Task: estimate the HSE06 hybrid DFT result for Ta on Hf's site next to Zr on Hf's site in HfO2 (space group Pca21) (charge -1, spin 1, about C1 symmetry, nucleus: Zr with 7 O at 2.06 to 2.32 Å, part of the defect, 3.34 Å from the atom with the most spin) (remark: hardly checked against measurements for such a metal; the isotropic part is numerically unsure by about 3 MHz; the electron may be partly the host's own; the isotropic part lacks core polarization).
Answer: isotropic component of the ⁹¹Zr hyperfine tensor 5.53 MHz

Task: estimate the PBEsol ΔSCF on r2SCAN+rVV10 geometries result for a Ta atom (in C12H29N3Ta; bonded to 3 N, and to 2 O of the surface) of the adsorbed product of the step O-H* + Ta(NtBu)(NEt2)3 → O-Ta(NtBu)(NEt2)2* + HNEt2 on am-Ta2O5 with a surface OH concentration of 4.7 per nm² (areal coverage of 0.79 per square nanometer) (remark: its lab check passed, but had no case like this; one small patch, and a learned potential made the glass; the surface is metastable, as it has a lower form; its calibration, in a metal, may not carry over; the product may have lower forms; less sure for a transition metal in a compound).
Answer: EB(Ta 4f7/2) (adsorbate-free surface E_vac = 0, calibrated to one experimental line) 27.91 eV

Task: estimate the DD-r2SCAN result for W on Cd's site in zinc-blende CdTe (space group F-43m) (in its lowest form at each charge) (remark: not checked against measurements).
Answer: defect relaxation volume for q = 0 -6.3 Å³, biaxial strain coefficient of the defect formation energy ((001) plane, tensile positive), lowest value over all orientations, charge state 0 -49 meV/%, upper bound over defect orientations of the formation energy change per unit tensile biaxial strain in the (001) plane, defect charge 0 41 meV/%, strain sensitivity of the defect formation energy under [110] uniaxial tensile stress, signed minimum over orientations (q = 0) -25 meV/% and highest slope of formation energy vs. tensile strain among defect orientations, uniaxial stress along [110], charge 0 20 meV/%

Q: What does PBEsol ΔSCF on r2SCAN+rVV10 geometries give for an N atom (bonded to 2 C and Hf, and to Zr of the surface; one of 2 alike) of intact adsorbed HfCp(NMe2)3 on hydroxylated (-111) surface of monoclinic ZrO2 with 4.5 bridging OH groups per nm² (areal coverage of 0.75 per square nanometer) (remark: not checked against measurements; partly dissociated, with a bond stretched by over 18%; at best metastable, as a reacted form is lower; a bond of the surface opens)?
A: The N 1s CLS referenced to N bonded to 2 C and Hf in free CpHf(NMe2)3, average of 3 like atoms is -0.39 eV.

Q: What does HSE06 hybrid DFT give for Ga vacancy near the pseudomorphic Al0.5Ga0.5N/GaN(0001) interface (3.5 Å deep in Al0.5Ga0.5N, from interface 2 (N-polar (000-1) GaN against Al0.5Ga0.5N), 4-fold N coordinated) (remark: one site in one model)?
A: The total spin magnetization in charge state -2 is 1 μB, the smallest N-N interatomic distance across the vacant site (charge state -2) is 3.51 Å and the largest atomic Hirshfeld spin population, on N, charge state -2 is 0.73 μB.

Task: estimate the HSE06 on r2SCAN geometries result for a Zn atom (bonded to 4 O; 3.97 Å from the defect) at an O vacancy holding two H (charge 0; as two H on metals; the missing O was bonded to 4 Zn; nearest metals Zn at 1.9 Å, Zn at 1.9 Å, Zn at 2.3 Å, Zn at 2.4 Å and Zn at 3.1 Å) in non-crystalline In-Zn oxide of metal composition In:Zn = 1:5 (remark: such values missed their lab check; a learned potential made the glass).
Answer: ⁶⁷Zn NMR quadrupolar coupling parameter C_Q -14.4 MHz

Q: What does HSE06 on r2SCAN geometries give for an O atom (bonded to 2 In and 1 Zn; to 2 In and 2 Zn without the defect; 2.84 Å from the defect) at interstitial H (charge +1; as a hydroxyl; nearest metals Ga at 2.4 Å, Zn at 2.4 Å, Zn at 2.6 Å, In at 2.6 Å and In at 2.7 Å) in amorphous phase of In-Ga-Zn-O with 3:2:1 cation stoichiometry (remark: such values missed their lab check; a learned potential made the glass)?
A: The oxygen-17 quadrupolar coupling C_Q is 5.12 MHz.

Task: estimate the r2SCAN+rVV10 result for one Ar atom in amorphous Na2Si2O5 (at one cell's bottleneck, in a ring of 3 Na, 3 Si and 6 O atoms, centred 1.04 Å from the nearest atom of the undisturbed glass, closest contact Ar to Na 2.58 Å) (remark: a learned potential made the glass; bonds of the glass change).
Answer: jump distance 6.2 Å, max net atomic shift over the hop (glass atoms only) 1.4 Å, ETS − E(shallower site) for that single hop at coarser settings 0.68 eV and barrier height of that single hop above the lower of its two minima, at coarser numerical settings 1.68 eV

Q: What does RPBE on rescaled rev-vdW-DF2 geometries give for Ru substituting for one Ni atom at a depth of 1.4 Å in Al-terminated NiAl(100) (remark: the same calculation in rev-vdW-DF2 missed its lab check on pure metals)?
A: The seg. energy (ref. like site at depth 4.3 Å, negative favors this site) is -0.26 eV.

Q: What does RPBE ΔSCF on r2SCAN+rVV10 geometries give for a C atom (bonded to H and 2 C, and to 2 W of the surface) of intact adsorbed Mo(C6H6)2 on bare W(110) (coverage 0.88 per nm²) (remark: not checked against measurements; partly dissociated, with a bond stretched by over 18%)?
A: The core-level C 1s binding-energy shift (relative to C bonded to H, 2 C and Mo in gaseous Mo(C6H6)2, after adding the adsorbate-free surface's work function) is -0.74 eV.

Q: What does rev-vdW-DF2 on r2SCAN+rVV10 geometries give for one O2 molecule on free-standing monolayer 1H-MoS2 with one Mo vacancy (dissociative chemisorption state) (remark: one such state, which may not be the lowest)?
A: The total magnetization is 2 μB.

Task: estimate the r2SCAN meta-GGA result for diffusion of the C_O-V_O complex in theta-aluminum(III) oxide (path: the lowest for long-range travel along one line, charge -2) (remark: a rival form or path lies close; not checked against measurements).
Answer: energy barrier to migration with the cell volume changed hydrostatically by -1.5% 3.813 eV, energy barrier to migration with the cell volume changed hydrostatically by +1.5% 3.927 eV, migration energy at -2% biaxial strain in the (001) plane 3.359 eV, migration energy at +2% biaxial strain in the (001) plane 4.261 eV, activation energy for migration with uniaxial stress along [100] giving -1% strain 3.683 eV and activation energy for migration with uniaxial stress along [100] giving +1% strain 4.064 eV